Calculations on Mg on Si's site next to P on Si's site in 4H-SiC in P63mc (4H polytype, charge +1, spin 1, on the quasi-cubic site of Si and the quasi-cubic site of Si, about C1 symmetry, nucleus: Si with 4 C at 1.85 to 1.89 Å, 3.77 Å from the atom with the most spin) with DD-PBE0 on HSE06 geometries yield a spin-up minus spin-down electron count in the atom's Voronoi cell of 0.001 electrons. With r²SCAN on HSE06 geometries, we obtain for Os on Hf's site in monoclinic HfO2 in P21/c (charge +1, spin 3/2, about C1 symmetry, nucleus: Hf with 7 O at 2.04 to 2.21 Å, 3.19 Å from the atom with the most spin) a spin-up minus spin-down electron count in the atom's Voronoi cell of 0.004 electrons. Calculations on Cr at an interstitial site complexed with substitutional Au in diamond cubic Si in Fd-3m, cubic (charge -1, spin 2, about Cs symmetry, nucleus: Si with 4 Si at 2.31 to 2.36 Å, 4.8 Å from the atom with the most spin, mean of 2 alike) with HSE06 hybrid DFT (remark: sensitive to the k-mesh) yield a spin-up minus spin-down electron count in the atom's Voronoi cell of 0.008 electrons, an integrated s spin density inside the atomic PAW sphere of 0.003 electrons, a PAW-sphere p spin population of the atom of -0.003 electrons and a d-projected spin magnetization within the atom's PAW sphere of 0.002 electrons. Calculations on a Ti dopant on a Hf site complexed with an Al dopant on a Zr site in ordered Hf<sub>0.5</sub>Zr<sub>0.5</sub>O<sub>2</sub> in Pc, monoclinic (polar orthorhombic phase, Hf and Zr in alternate (001) planes, charge -2, spin 1/2, about C1 symmetry, nucleus: Zr with 7 O at 2.05 to 2.23 Å, 3.4 Å from the atom with the most spin) with r²SCAN on HSE06 geometries yield a spin-up minus spin-down electron count in the atom's Voronoi cell of 0.006 electrons.